Ca8Cd3Ag (space group P422, tetragonal) (on the lattice of Ca8Zn3Ag) was studied in HSE06, where its calculated band gap equals 0.00 eV.

Within r2SCAN, Rb2HgGeSe4 (space group I-42m) is found to have a calculated band gap of 1.90 eV.

TaMoAuPt (space group Pmmm, orthorhombic) was studied in HSE06, where its calculated band gap equals 0.00 eV.

Within HSE06, Sn2Zn2SSe3 (space group R3m, rhombohedral) is found to have a calculated band gap of 0.77 eV.

Within HSEsol, YbNi4Zn (space group F-43m, cubic) is found to have a calculated band gap of 0.00 eV.

GeSi11 (space group P3m1, trigonal) was studied in HSE06, where its calculated band gap equals 0.97 eV.

BaSr3O8 (space group Imm2, orthorhombic) was studied in HSE06, where its calculated band gap equals 4.34 eV.

Within HSE06, Hf3Zr3Rh4Cu2 (space group I4/mmm, tetragonal) is found to have a calculated band gap of 0.00 eV.